[GW (G0W0@PBE)] InGa2P2As [P3m1]: calculated energy gap = 0.64 eV
[HSE] AlP2Sc [P3m1], P = 2 GPa: calculated energy gap = 2.49 eV